Simulation summary

Crystal & Symmetry & Method & Remark & Magnetic moment [μB/atom] \\
\hline
La2C2Se & C2/c & r2SCAN & - & 0.0 \\
Lu3In & P63/mmc & r2SCAN & the magnetic order is undecided & 0.3 \\